DFT results

[PBE] cuprostibite (Cu₂Sb), (001) facet, 18.4 Å film: surface formation energy = 0.46 J m-2
[PBEsol] TiAu2, (001) film, about 13 Å thick: calculated VBM–CBM gap = 0.00 eV
[LDA] Ru3IrO8 in P2/m: average DOS within approximately ±0.4 eV of the Fermi level = 0.555 states/eV per atom, Voigt–Reuss–Hill shear modulus = 98.06 GPa, Hill-averaged Young's modulus = 266.2 GPa
[PBEsol] Al₆Re in Cmcm, Sn substitutional on Al (site 2 of 3), 1 in 24: average DOS within approximately ±0.4 eV of the Fermi level = 0.266 states/eV per atom
[r2SCAN] NiLaBN in P4/nmm, neutral antisite B on the Ni sublattice, 32-atom cell, from the pure elements (remark: doubtful: it includes the strain energy of another functional's geometry): defect formation energy = 1.36 eV
[rev-vdW-DF2] 1T-SnSe₂ in P3̄m1, Hf substitutional on Sn, under -1% of biaxial strain in the (0001) plane, 1 in 9: lattice constant a = 3.803 Å, lattice parameter c = 6.173 Å, average bond length at the dopant site (6 nearest neighbors) = 2.692 Å, ΔV/V (per-atom volumes) = 0.238 %
[LDA] PdMnSi in P6̄2m: average DOS within approximately ±0.4 eV of the Fermi level = 0.545 states/eV per atom, spin polarization P close to the Fermi level = -43.06 %, maximum atom-resolved spin moment = 2.912 μ_B
[SCAN] otavite (CdCO3) in R-3c, B substituting for C, 25% B: calculated widest band gap in the vicinity of the Fermi level = 2.948 eV, calculated HOMO-LUMO gap = 0.000 eV